Simulation summary

| compound | system | theory | remark | energy change on moving that oxygen atom into the electrode [eV] |
|---|---|---|---|---|
| short-circuited metal-ferroelectric-metal capacitor with (001)-oriented Pca21 Hf₀.₅Zr₀.₅O₂ and IrAl(110) electrodes | 8 cation planes thick, ordered alloy, CsCl-type IrAl strained to fit the film, abrupt single-domain model, polarization counted from cubic fluorite, polarized from bottom to top, with one O moved from the film's outermost layer into the electrode at the top interface, one per 79 Å², neutral cell | LDA on r2SCAN+rVV10 geometries | the same calculation in r2SCAN+rVV10 missed its lab check; an electrode reconstructed; the defect may be spread over several sites | 3.08 |